CaZnSi (space group P63/mmc, #194) was studied in r²SCAN, where its shear modulus G equals 50 GPa and its elastic modulus equals 117 GPa.
FeCoSi (space group Pnma, #62) was studied in PBEsol, where its shear modulus G equals 116 GPa and its elastic modulus equals 300 GPa.
Mn2Fe5Al (space group P4/mmm, #123) was studied in r²SCAN, where its shear modulus G equals 77 GPa and its elastic modulus equals 198 GPa.
ScWTc2 (space group Fm-3m, #225) was studied in r²SCAN, where its shear modulus G equals 91 GPa and its elastic modulus equals 240 GPa.
Within r2SCAN+rVV10, CuZn2InSe4 (space group I-42m) is found to have a shear modulus G of 26 GPa and an elastic modulus of 69 GPa.
CoIn2O4 (space group Fd-3m, #227) was studied in r2SCAN+U, where its shear modulus G equals 61 GPa and its elastic modulus equals 162 GPa.
Within r²SCAN, ZnTi3N2 (space group P63/mmc) is found to have a shear modulus G of 118 GPa and an elastic modulus of 289 GPa.
SrCr10O15 (space group Cmce, #64) was studied in r2SCAN+U, where its shear modulus G equals 85 GPa and its elastic modulus equals 219 GPa.
Within r²SCAN, Zr2TiC3 (space group P-3m1, #164) is found to have a shear modulus G of 172 GPa and an elastic modulus of 416 GPa.
CuMn2O6 (space group Pnnm, #58) was studied in r2SCAN+U, where its shear modulus G equals 90 GPa and its elastic modulus equals 234 GPa.
Within r²SCAN, FeSi-type OsSi (space group P213, #198) is found to have a shear modulus G of 88 GPa and an elastic modulus of 234 GPa.
Within r²SCAN, MgPt3O6 (space group Cmmm, #65) is found to have a shear modulus G of 78 GPa and an elastic modulus of 209 GPa.
Within r2SCAN+rVV10, kesterite Cu2ZnSiTe4 is found to have a shear modulus G of 28 GPa and an elastic modulus of 73 GPa.
Within r²SCAN, UCu2As2 (space group P-3m1, #164) is found to have a shear modulus G of 36 GPa and an elastic modulus of 97 GPa.